Calculated properties

Calculations on Al₂Ga₄P₃As₃ [#1] (-3% uniaxial strain along [010], other dimensions held) with GFN1-xTB (tight binding) yield a strain energy of 7.103 meV atom⁻¹ and a stress along the uniaxial loading direction (positive for tension) of -3.592 GPa.

With PBE+D3(BJ), we obtain for HfSSe [#6] (-1.5% biaxial strain in the (001) plane, other dimensions held) a strain energy of 5.451 meV atom⁻¹ and a mean in-plane stress (negative in compression) of -2.515 GPa.

With DFT-r2SCAN, we obtain for InGaP2 [P3m1] (+1% uniaxial strain along [0001]) a strain energy of 1.082 meV atom⁻¹ and a stress along the uniaxial loading direction (positive for tension) of 1.564 GPa.

With DFT-PBE, we obtain for ordered InP₀.₈As₀.₂ [#44] (+1.5% uniaxial strain along [010]) a strain energy of 1.487 meV atom⁻¹ and a stress along the uniaxial loading direction (positive for tension) of 1.170 GPa.

With SevenNet-0 (machine-learned potential), we obtain for Nb2CN [Imm2] (+1% biaxial strain in the (001) plane) a strain energy of 4.121 meV atom⁻¹ and a mean in-plane stress (negative in compression) of 5.662 GPa.

Calculations on tin silicide (Sn₅Si₇) [#156] (+0.8% biaxial strain in the (10-10) plane) with PET-OMAD-S (machine-learned potential) yield a strain energy of 1.123 meV atom⁻¹ and a mean in-plane stress (negative in compression) of 0.873 GPa.

With PET-OMat-S (machine-learned potential), we obtain for Rb₂KAsF₆ [#225] (+1.5% shear strain between [001] and [110]) a strain energy of 0.064 meV atom⁻¹ and a shear component of the stress tensor of 0.078 GPa.

With MACE-MPA-0 (machine-learned potential), we obtain for ordered CdS₀.₇₅Se₀.₂₅ [#25] (+0.8% biaxial strain in the (001) plane) a strain energy of 0.368 meV atom⁻¹ and a mean in-plane stress (negative in compression) of 0.267 GPa.

With DFT-PBE, we obtain for copper platinum iron oxide (CuPt₂FeO₄) [#12] (+3% biaxial strain in the (010) plane) (remark: doubtful) a strain energy of 23.41 meV atom⁻¹.

Calculations on L10 NiFe [#123] (+1% uniaxial strain along [100]) with SevenNet-0 (machine-learned potential) yield a strain energy of 0.623 meV atom⁻¹ and a stress along the uniaxial loading direction (positive for tension) of 1.735 GPa.

With DFT-PBEsol, we obtain for chalcopyrite-type ZnSnSb₂ (+2.4% biaxial strain in the (001) plane) a strain energy of 6.965 meV atom⁻¹ and a mean in-plane stress (negative in compression) of 1.509 GPa.

With MACE-MPA-0+D3(BJ) (machine-learned potential), we obtain for W4S5Se3 [P3m1] (-3% biaxial strain in the (0001) plane, other dimensions held) a strain energy of 30.28 meV atom⁻¹ and a mean in-plane stress (negative in compression) of -9.555 GPa.